DFT results

| Formula | Space group | Theory | Remark | Result | lab value |
|---|---|---|---|---|---|
| tetragonal ordered In0.75Ga0.25 | No. 123 | r2SCAN meta-GGA | - | mean net atomic charge of In from Bader analysis 0.04 e; mean net atomic charge of Ga from Bader analysis -0.12 e | - |
| EuRhSi3 | I4mm | r2SCAN meta-GGA | metallic, and in good metals electrons carry most of the heat | electronic thermal conductivity at 300 K from the Wiedemann–Franz law (PBEsol) 29 W/m-K; Pugh's ratio B/G 1.91; speed of longitudinal sound waves 5.47 km s⁻¹; transverse wave speed c_T 3.04 km s⁻¹; average elastic wave velocity v_m 3.39 km s⁻¹; Debye temperature 389 K; minimum lattice thermal conductivity 0.96 W/m-K | - |
| CaLa2Pd9 | P4/mmm | r2SCAN meta-GGA | - | imaginary part of the interband dielectric function at 0.5 eV 6.4; imaginary part of the interband dielectric function at 0.75 eV 2.7; imaginary part of the interband dielectric function at 1 eV 2.1; imaginary part of the interband dielectric function at 1.25 eV 3.1; imaginary part of the interband dielectric function at 1.5 eV 8.8; imaginary part of the interband dielectric function at 2 eV 19 | - |
| cubic PbPo | No. 225 | r2SCAN+rVV10 | - | shear modulus 25.2 GPa; Young's modulus 63.0 GPa; Poisson's ratio 0.25; ρ_calc 9.54 g cm⁻³; inverse volume compressibility 42.1 GPa; A_U 2.8 | density 9.6 g/cm³ (halite) |
| monoclinic C16H12N2O5Zn | No. 4 | r2SCAN+rVV10 | - | mean Bader basin volume V_Bader of N 13.9 Å3; mean Bader basin volume V_Bader of H 5.5 Å3; mean Bader basin volume V_Bader of Zn 9.5 Å3; mean Bader basin volume V_Bader of C 10.0 Å3; mean Bader basin volume V_Bader of O 16.6 Å3 | - |
| monoclinic C5H4ClGeNOS | No. 14 | r2SCAN+rVV10 | - | E_hull 391 meV per atom; cohesive energy E_c 4.73 eV/atom; ρ_calc 2.10 g cm⁻³ | - |
| Sr6CdSn(BO3)6 | R-3 | r2SCAN meta-GGA | - | formation enthalpy -2.82 eV/atom | - |
| monoclinic FeC6N6H4 | No. 14 | r2SCAN+rVV10 | - | mean Bader basin volume V_Bader of Fe 7.8 Å3; mean Bader basin volume V_Bader of C 10.6 Å3; mean Bader basin volume V_Bader of N 22.8 Å3; mean Bader basin volume V_Bader of H 1.9 Å3 | - |
| orthorhombic Ti3Cu2In2 | No. 65 | r2SCAN meta-GGA | - | Cu-site V_zz 4.82 ×10²¹ V/m²; electric field gradient asymmetry η at the copper nucleus 0.79; magnitude of e²qQ/h at the Cu site 25.7 MHz; highest Cu NQR frequency 14.1 MHz; In-site V_zz -10.7 ×10²¹ V/m²; electric field gradient asymmetry η at the indium nucleus 0.82 | - |
| tetragonal MnNi12Zn3 | No. 123 | r2SCAN meta-GGA | - | shear modulus 80.9 GPa; Young's modulus 212 GPa; Poisson's ratio 0.31; ρ_calc 8.98 g cm⁻³; inverse volume compressibility 189 GPa; A_U 1.6 | - |
| tetragonal AgIn5Se4S4 | No. 111 | r2SCAN+rVV10 | - | mean Bader basin volume V_Bader of Ag 23.4 Å3; mean Bader basin volume V_Bader of In 19.9 Å3; mean Bader basin volume V_Bader of Se 32.8 Å3; mean Bader basin volume V_Bader of S 30.1 Å3 | - |
| monoclinic Ta6WRu3 | No. 11 | r2SCAN meta-GGA | - | mean Bader basin volume V_Bader of Ta 14.7 Å3; mean Bader basin volume V_Bader of W 18.7 Å3; mean Bader basin volume V_Bader of Ru 18.7 Å3 | - |